ZnTe (F-43m), chlorine–phosphorus complex (Cl_{Te}–P_{Te}), charge 0, Cs symmetry, atom: the defect's P, with 4 Zn as neighbours
functional: DFT (r2SCAN)
on-site force constant along the stiffest axis (all other atoms fixed): 12.8 eV/Å²
second-largest eigenvalue of the single-atom Hessian (all other atoms frozen): 11.3 eV/Å²
on-site IFC (softest axis, other atoms fixed): 9.38 eV/Å²